Calculated properties

r²SCAN gives migration of the boron interstitial in GaP (path: the lowest for long-range travel, charge +1) (remark: not checked against measurements) a lowest eigenvalue of the saddle-point elastic dipole tensor relative to the orientation-averaged ground state (positive for lattice expansion) of -6.0 eV, a middle eigenvalue of ΔP = P_saddle − ⟨P_ground state⟩, with ⟨ ⟩ the average over orientations (positive for lattice expansion) of -2.0 eV and a largest principal value of the saddle-point elastic dipole tensor relative to the orientationally averaged ground-state dipole tensor (positive for lattice expansion) of 0.3 eV. GGA-PBEsol predicts that migration of the aluminum interstitial in Ge (path: the lowest for long-range travel, charge +1) (remark: the same calculation in r2SCAN missed its lab check) has a lowest eigenvalue of the saddle-point elastic dipole tensor relative to the orientation-averaged ground state (positive for lattice expansion) of -1.4 eV, a middle eigenvalue of ΔP = P_saddle − ⟨P_ground state⟩, with ⟨ ⟩ the average over orientations (positive for lattice expansion) of 4.9 eV and a largest principal value of the saddle-point elastic dipole tensor relative to the orientationally averaged ground-state dipole tensor (positive for lattice expansion) of 4.9 eV. GGA-PBEsol predicts that Sn migration by the vacancy mechanism in diamond cubic Si (space group Fd-3m) (path: the lowest for long-range travel, on Si's site, paired with a vacancy of Si, charge -1) (remark: the same calculation in r2SCAN missed its lab check) has a lowest eigenvalue of the saddle-point elastic dipole tensor relative to the orientation-averaged ground state (positive for lattice expansion) of -13.2 eV, a middle eigenvalue of ΔP = P_saddle − ⟨P_ground state⟩, with ⟨ ⟩ the average over orientations (positive for lattice expansion) of -0.3 eV and a largest principal value of the saddle-point elastic dipole tensor relative to the orientationally averaged ground-state dipole tensor (positive for lattice expansion) of 5.4 eV. r²SCAN predicts that migration of the beryllium interstitial in ZnGaInO4 (space group P2/m, monoclinic) (with its cations ordered, path: the lowest for long-range travel along one line, charge +2) (remark: a rival form or path lies close; not checked against measurements) has a lowest eigenvalue of the saddle-point elastic dipole tensor relative to the orientation-averaged ground state (positive for lattice expansion) of -1.2 eV, a middle eigenvalue of ΔP = P_saddle − ⟨P_ground state⟩, with ⟨ ⟩ the average over orientations (positive for lattice expansion) of 5.9 eV and a largest principal value of the saddle-point elastic dipole tensor relative to the orientationally averaged ground-state dipole tensor (positive for lattice expansion) of 6.3 eV.